First-principles data

Calculations on the reaction Ru(C6H6)(chd)* → Ru(chd)* + C6H6* on Ru(10-15) (chd: 1,3-cyclohexadiene) with rev-vdW-DF2 (remark: this method missed its lab check; an adsorbate's ring lies on the surface, and has nearly left its metal; no saddle, as the path falls straight to the products) yield an energy of the proposed path's top above the adsorbed reactant of 0.12 eV.

Calculations on scission of surface-bound Mo(PF₂)(PF₃)₃ into surface-bound Mo(PF₂)(PF₃)₂ and PF₃ on Mo(110) with rev-vdW-DF2 (remark: this method missed its lab check; no saddle, as the path falls straight to the products) yield an energy of the proposed path's top above the adsorbed reactant of 0.23 eV.

With rev-vdW-DF2, we obtain for the elementary step SiI₃* → SiI₂* + I* at the Co/Si-terminated (110) surface of CoSi₂ (remark: this method missed its lab check; no saddle, as the path falls straight to the products) an energy of the proposed path's top above the adsorbed reactant of 0.07 eV.

With rev-vdW-DF2, we obtain for the reaction AlH3(N(CH3)3)* → AlH3* + N(CH3)3* on Al-terminated θ-CuAl2(001) precovered with 2.2 hfac per nm² (1.83 nm² cell, hfac: hexafluoroacetylacetonate) (remark: this method missed its lab check on clean surfaces' barriers; the surface itself rearranges; the layer rearranges into a lower form than its reference; the layer has a lower arrangement that the search missed; counts from the reactant's rearranged layer; the search may have missed a lower arrangement of the layer; no saddle, and the path may rise further) an energy of the proposed path's top above the adsorbed reactant of 0.94 eV.

With rev-vdW-DF2, we obtain for the elementary step SiClOCH(CH₃)₂* → SiOCH(CH₃)₂* + Cl* at the Si/Ti-terminated (0001) surface of Ti₅Si₃ (remark: this method missed its lab check; the program warned about an electronic state; the barrier may be far too high, as the top wasn't joined to the reactant; no saddle, as the path falls straight to the products) an energy of the proposed path's top above the adsorbed reactant of 0.91 eV.

With RPBE//rev-vdW-DF2, we obtain for the reaction Ni(iPr-amd)* → Ni* + iPr-amd* on Al-terminated NiAl(100) (iPr-amd: N,N'-diisopropylacetamidinate) (remark: no saddle was found on the path) an energy of the proposed path's top above the adsorbed reactant of 0.72 eV.

Calculations on RhF₆* dissociation to RhF₅* + F* on the Si-terminated (011) surface of MnP-type RhSi, axes ordered b < a < c, with a precoverage of 12.6 Si per nm² (1.58 nm² cell) with optB88-vdW//rev-vdW-DF2 (remark: the same calculation in rev-vdW-DF2 missed its lab check on clean surfaces' barriers; the surface itself rearranges; the layer rearranges into a higher form than its reference, and a lower one may exist; an adsorbed state may be short-lived; it may split as it lands; the search may have missed a lower arrangement of the layer; no saddle was found on the path; further bonds break past the saddle) yield an energy of the proposed path's top above the adsorbed reactant of 0.00 eV.

With r2SCAN+rVV10//rev-vdW-DF2, we obtain for the step cyclo[CH(SiCl₃)CHCHCHCH]* → (C5H5)* + SiCl₃* on Sc/Si-terminated ScSi(010) (axes c < a < b) (remark: the same calculation in rev-vdW-DF2 missed its lab check; no saddle was found on the path) an energy of the proposed path's top above the adsorbed reactant of 0.02 eV and an energy of the proposed path's top relative to the gas-phase reactant of -1.84 eV.

With RPBE//rev-vdW-DF2, we obtain for the reaction AlH3(N(CH3)3)* → AlH3* + N(CH3)3* on Al-terminated γ-TiAl(110) precovered with 3.7 CH3CH(CH3)O per nm² (1.37 nm² cell) (remark: the layer rearranges into a higher form than its reference, and a lower one may exist; it may split as it lands; the search may have missed a lower arrangement of the layer; the barrier may be far too high, as the top wasn't joined to the reactant; no saddle, as the path falls straight to the products; the reactant is unbound in this method, so this means little) an energy of the proposed path's top above the adsorbed reactant of 0.47 eV.

Calculations on the reaction Al(C2H5)2(acac)* → Al(C2H5)2* + acac* on Al/Cu-terminated η2-CuAl(001) (axes b < c < a) (acac: acetylacetonate) with optB88-vdW//rev-vdW-DF2 (remark: the same calculation in rev-vdW-DF2 missed its lab check; no saddle, and the path may rise further) yield an energy of the proposed path's top above the adsorbed reactant of 1.49 eV and an energy of the proposed path's top relative to the gas-phase reactant of -1.03 eV.

Calculations on the reaction SiH4* → SiH3* + H* on Si-terminated NbSi2(10-12) precovered with 7.8 CH3O per nm² (1.53 nm² cell) with rev-vdW-DF2 (remark: this method missed its lab check on clean surfaces' barriers; the surface itself rearranges; an adsorbed state may be short-lived; it may split as it lands; the layer rearranges into a higher form than its reference, and a lower one may exist; no saddle was found on the path) yield an energy of the proposed path's top above the adsorbed reactant of 0.55 eV.

Calculations on the reaction Rh(C2H4)2(acac)* → Rh(C2H4)(acac)* + C2H4* on Rh(111) precovered with 5.1 C2H5 per nm² (1.57 nm² cell, acac: acetylacetonate) with RPBE//rev-vdW-DF2 (remark: the barrier may be too high, as the path starts above the reactants' lowest state; no saddle, and the path may rise further; the reactant is unbound in this method, so this means little) yield an energy of the proposed path's top above the adsorbed reactant of 2.62 eV.